diamond cubic Si in Fd-3m, B on Si's site next to S on Si's site, charge 0, spin 1/2, about C3v symmetry, nucleus: Si with 4 Si at 2.35 to 2.38 Å, 3.79 Å from the atom with the most spin, mean of 6 alike / DD-PBE0 on HSE06 geometries (remark: probably depends on the cell's size) / atomic spin population (Voronoi partitioning) 0.011 electrons
4H-SiC, pair made of a vacant Si site and a substitutional Mg impurity at the Si site (VSi–MgSi), 4H polytype, charge +1, spin 3/2, on the quasi-cubic site of Si and the quasi-cubic site of Si, about C1 symmetry, nucleus: Si with 4 C at 1.85 to 1.90 Å, 1.85 Å from the atom with the most spin / r²SCAN on HSE06 geometries (remark: a state with opposed spins is lower; the ground state is unsure) / atomic spin population (Voronoi partitioning) 0.009 electrons
monoclinic HfO$_2$, pair made of a substitutional C impurity at the O site and a substitutional C impurity at the O site (CO–CO), charge -1, spin 1/2, on the O site with 4 Hf at a mean 2.20 Å and the O site with 3 Hf at a mean 2.08 Å, about C1 symmetry, nucleus: Hf with 6 O at 2.02 to 2.51 Å and 1 C at 2.23 Å, 2.23 Å from the atom with the most spin / DFT-HSE06 / atomic spin population (Voronoi partitioning) 0.072 electrons / integrated p spin density inside the atomic PAW sphere 0.001 electrons / d-projected spin magnetization within the atom's PAW sphere 0.059 electrons
alpha-quartz SiO$_2$, pair made of a H interstitial and a substitutional As impurity at the Si site (H$_{\mathrm{i}}$–As$_{\mathrm{Si}}$), charge -1, spin 1/2, about C1 symmetry, nucleus: Si with 4 O at 1.58 to 1.63 Å, 2.94 Å from the atom with the most spin / r²SCAN on HSE06 geometries (remark: this charge is never the stable one) / atomic spin population (Voronoi partitioning) 0.010 electrons